Calculated properties

* Pd12Sn3As (P4/mmm): DFT-r2SCAN small-sphere absorption in water over the 400–700 nm range 12 μm²/μm³, small-sphere absorption in water over the 700–1350 nm range 2.7 μm²/μm³
* Ba2ZnSbO6 (Fm-3m): DFT-r2SCAN magnitude of m_s(O) with SOC 0.16 μ_B, net μ_spin (SOC) 1.00 μB per formula unit
* Ag2PaBr8 (C2/m): r2SCAN+rVV10 volume per atom 32.9 Å³ per atom
* La4GeSb2Te (P2/m): r2SCAN+rVV10 elastic stiffness constant C44 48.2 GPa, elastic stiffness constant C55 48.3 GPa, elastic stiffness constant C66 35.1 GPa, elastic stiffness constant C15 -20.5 GPa, elastic stiffness constant C25 20.0 GPa, elastic stiffness constant C35 -1.4 GPa
* Ca2Au3In4Si2 (Cmmm): DFT-r2SCAN Fermi-level DOS including spin-orbit effects 0.35 per eV per atom
* K2PaNbO6 (P4mm): DFT-r2SCAN EFG V_zz (Nb) 12.4 ×10²¹ V/m², EFG asymmetry parameter η at the Nb site 0.00, modulus of the niobium nuclear quadrupole coupling e²Qq/h 95.9 MHz, position of the highest-frequency peak in the niobium NQR spectrum 16.0 MHz
* HgCd4F10 (R-3m): r2SCAN shifted to the HSE06 gap direct absorption edge (α = 1 μm⁻¹) 4.88 eV, computed absorption threshold measured from the band-gap energy 0.79 eV, direct absorption edge (α = 10 μm⁻¹) 5.67 eV, direct optical absorption coefficient α at λ = 589 nm 0.00 per μm, maximum theoretical PV efficiency for a 0.5-micrometer-thick absorber (direct absorption only) 0.0 %
* AgPdAuO4 (Imma): DFT-r2SCAN electron effective mass along [010] 1.9 m₀, electron effective mass along [100] 5.2 m₀, effective electron mass in the c direction 9.5 m₀
* Sr4RhGa3 (Pmm2): DFT-r2SCAN ε_2^inter(3 eV) 7.7, ε_2^inter(5 eV) 3.9
* Na4SeO5 (I4): DFT-r2SCAN energy separation between the two highest valence bands 0.79 eV
* Cu3Al (I4/mmm): DFT-r2SCAN small-sphere absorption in water over the 400–700 nm range 24 μm²/μm³, small-sphere absorption in water over the 700–1350 nm range 1.2 μm²/μm³
* YPd2Ga (P63/mmc): DFT-r2SCAN worst-axis resistivity scaling figure of merit ρ_0 × λ 16.1 ×10⁻¹⁶ Ω m²
* KBi(NO3)Cl3 (P21/c): DFT-r2SCAN bulk modulus B_0 20 GPa
* Ni(IO3)2·2H2O (Pbca): r2SCAN+rVV10 EFG V_zz (Ni) -1.20 ×10²¹ V/m², EFG asymmetry parameter η at the Ni site 0.47, modulus of the nickel nuclear quadrupole coupling e²Qq/h 4.71 MHz, position of the highest-frequency peak in the nickel NQR spectrum 2.44 MHz, EFG V_zz (I) -52.7 ×10²¹ V/m², EFG asymmetry parameter η at the I site 0.05
* Na3Sc3PuS8 (R-3m): DFT-r2SCAN volume per atom 22.0 Å³ per atom
* Au4Ga3Sb3 (P3m1): DFT-r2SCAN Au–Ga nearest-neighbor distance 2.58 Å, Au–Sb nearest-neighbor distance 2.74 Å